* single V atom on a freestanding h-BN sheet, one layer thick, with one N atom removed: RPBE on r²SCAN+rVV10 geometries (remark: not checked against measurements; the top is a crossing of two electronic states; a trap on the path costs more to leave; from below, a trap on the path costs more to leave; assumes that the spin changes freely; leaving the opening costs more) barrier to pass through the sheet from where it lands (from above) 1.68 eV, barrier to pass through the sheet from where it lands (from below) 1.68 eV
* interstitial O in amorphous InGaZnO4, at a site where it rests at charge 0 as a peroxide ion, with O bonded to Ga at 1.91 Å, Ga at 2.08 Å, and O bonded to Zn at 2.00 Å, In at 2.17 Å, Fermi level at the conduction band minimum, against ½O2: HSE06 hybrid DFT (remark: a learned potential made the glass; not checked against measurements, and a related check on crystals missed; one site in one model; includes a lasting rearrangement of the glass) formation energy (charge -2) -0.97 eV
* amorphous In-Ga-Zn oxide (In:Ga:Zn = 2:2:1), 98 O atoms, defect-free, quenched sample 7: r²SCAN with semicore states (remark: such values missed their lab check; a learned potential made the glass) mean size of the quadrupole coupling C_Q of ¹⁷O (over all) 3.82 MHz, mean size of the quadrupole coupling C_Q of ¹⁷O (over the 55 bonded to 3 metals) 4.77 MHz, mean size of the quadrupole coupling C_Q of ¹⁷O (over the 43 bonded to 4 metals) 2.59 MHz
* decomposition of adsorbed RuH(PF2)(PF3) to adsorbed RuH(PF3) and adsorbed PF2 on the Ru(0001) surface: optB88-vdW//rev-vdW-DF2 (remark: this method puts whole depositions too far uphill; a bond is so stretched that an adsorbate may be little more than its pieces; a ligand is bound by another atom than usual) reaction energy (each species adsorbed separately) -0.04 eV
* [Ga(C2H4N4)(OH)(H2O)4]2+ in water, octahedral, singlet, ligand bound by 1 ring N, protonated at ring N; ligand, in any protonation state: 3-amino-1,2,4-triazole: ωB97M-V/SMD//B3LYP-D4 with no outer waters Wiberg bond order from Ga to the ligand's ring N 0.48, Wiberg bond order from Ga to hydroxide 0.65, lowest Wiberg bond order from Ga to water 0.34, highest Wiberg bond order from Ga to water 0.36
* C (space group Fd-3m), in uniaxial strain normal to (111), lateral lattice held: r2SCAN meta-GGA volume change (at 1.2% tensile strain) 1.2 %, volume change (at 3% tensile strain) 3.0 %, volume change (at 6% tensile strain) 6.0 %, volume change (at 9% tensile strain) 9.0 %, volume change (at 12% tensile strain) 12.0 %, volume change (at 12.8% tensile strain) 12.8 %
* hexagonal CdS, Ru in an interstitial position, using elemental reference phases for the atomic chemical potentials: HSE06 hybrid DFT (remark: a lower state may be missing; a hybrid suits this metal reservoir poorly; not checked against measurements) formation energy with Fermi level in mid gap 2.55 eV, most stable charge with Fermi level in mid gap 2 e, formation energy with Fermi level at valence band top (charge +3) 0.27 eV, formation energy with Fermi level at valence band top (charge +2) 0.33 eV, formation energy with Fermi level at valence band top (charge +1) 1.56 eV, formation energy with Fermi level at valence band top (charge 0) 3.49 eV
* Si-O bond breaking by F⁻(aq) in SiO2 modeled as a Si(OH)3-OSi(OH)F2 cluster, plus 3 explicit H2O, etchant conc. 1 M, proceeding associatively: ωB97M-V/C-PCM//B3LYP-D4 (remark: this method missed its lab check) Gibbs energy of the reactant complex relative to the separated reactants (25 °C) -17.6 kJ/mol, Gibbs energy of the first transition state relative to the separated reactants (Si-F forms, 25 °C) 20.4 kJ/mol, Gibbs energy of the intermediate relative to the separated reactants (adduct, 25 °C) -9.8 kJ/mol, Gibbs energy of the second transition state relative to the separated reactants (Si-O breaks, 25 °C) 20.7 kJ/mol, Gibbs energy of the product complex relative to the separated reactants (25 °C) -4.4 kJ/mol
* fluorinated α-Al2O3(1-102), with 8.2 terminal F and 8.2 bridging F per nm², surface O atom (bonded to 4 Al; 3.5 Å below the surface's top heavy atom; one of 10 alike): r²SCAN+rVV10 (remark: the surface is metastable, as it has a lower form) shortest bond length O-Al 1.84 Å, longest bond length O-Al 2.16 Å
* diamond cubic Si (space group Fd-3m), substitutional Ag dopant, charge 0, spin 1/2, about Cs symmetry, nucleus: Si with 3 Si at 2.32 to 2.34 Å and 1 Ag at 2.45 Å, 4.0 Å from the atom with the most spin: PBEsol on HSE06 geometries (remark: not the lowest state that a search found; not HSE06's ground state; may be spin-contaminated; sensitive to the k-mesh; rough, as it's sensitive to the k-mesh; the isotropic part lacks core polarization) isotropic ²⁹Si hyperfine coupling a -63.5 MHz, axial ²⁹Si hyperfine coupling b (A∥ = a + 2b) -18.7 MHz
* gas-phase reaction CaI2 → CaI + I: a collision-limit estimate on r²SCAN-D4//PBE0-D3(BJ) (remark: not checked against measurements) log10 of an upper bound on the high-pressure rate constant in s⁻¹ (200 °C) -23.2, log10 of an upper bound on the high-pressure rate constant in s⁻¹ (300 °C) -16.3, log10 of an upper bound on the high-pressure rate constant in s⁻¹ (400 °C) -11.4
* a-TiO2 with an OH site density of 4.1 sites/nm², TiCl4 adsorbed on a full inhibitor layer of aniline (bound by aniline + OH* → C6H6N* + H2O; 2.7 per nm²), 1.46 nm² supercell, gas pressure 10 Pa: transition-state theory on r²SCAN+rVV10 (remark: not checked against measurements; one patch of a glass that a learned potential made; with estimated vibrations) log10 of the equilibrium fractional coverage by the intact molecule, ignoring reactions (250 °C) 0.0